{"formula": "wurtzite gallium nitride", "sg": "P6_3mc", "case": "B_Ga-Cd_Ga complex, charge 0, spin 1/2, about C1 symmetry, nucleus: Ga with 4 N at 1.94 to 2.00 Å, 3.28 Å from the atom with the most spin", "xc": "PBEsol on HSE06 geometries", "quadrupole coupling eQVzz/h of ⁶⁹Ga [MHz]": 6.46, "net spin on the atom (in its Voronoi cell) [electrons]": -0.001}